aminated monoclinic HfO2(001), with 3.8 bridging NH2 and 3.8 bridging OH per nm², reaction O-H* + MoOCl4 → O-MoOCl3* + HCl, 1.06 nm² cell / rev-vdW-DF2//r²SCAN+rVV10 (remark: not checked against measurements; the slab has a lower form) / reaction energy (from the separated reactants to the separated products): -0.14 eV
O-Ru(C₅H₅)*-bearing amorphous Al₂O₃ (7.2 OH per nm²) from O-H* + Ru(C5H5)2 → O-Ru(C₅H₅)* + C5H6, reaction Ru(C5H5)* + H2 → RuH* + CpH, lateral cell area: 1.11 nm² / rev-vdW-DF2//r²SCAN+rVV10 (remark: not checked against measurements; one patch of a glass that a learned potential made; the slab has a lower form) / reaction energy (from the separated reactants to the adsorbed products): 0.26 eV / reaction energy (from the separated reactants to the separated products): 3.90 eV / reaction energy (from the separated reactants to the separated products, with the surface annealed): 3.34 eV / desorption energy of the gaseous product: 3.65 eV
clean ruthenium (0001) surface, reaction Ru(tmm)(CO)3 → Ru(tmm)(CO)2* + CO* (Ru(tmm)(CO)3 = tricarbonyl(trimethylenemethane)ruthenium) at a full inhibitor layer of 1,3-diisopropylimidazol-2-ylidene (bound by IiPr → C9H15N2* + ½ H2; 1.9 per nm²), less one molecule per cell,, lateral cell area: 1.57 nm² / optB88-vdW//r²SCAN+rVV10 (remark: not checked against measurements) / reaction energy (from the separated reactants to the adsorbed products): -3.48 eV
a-Si₃N₄ with 4.3 F/nm² and 4.3 NH/nm², reaction Ru(dmbd)(CO)3 → Ru(dmbd)(CO)2* + CO (Ru(dmbd)(CO)3 = tricarbonyl(2,3-dimethylbutadiene)ruthenium), lateral cell area: 1.16 nm² / optB88-vdW//r²SCAN+rVV10 (remark: not checked against measurements; its edge-sharing tetrahedra may be unusually reactive; one patch of a glass that a learned potential made; the slab has a lower form) / reaction energy (from the separated reactants to the separated products): 0.57 eV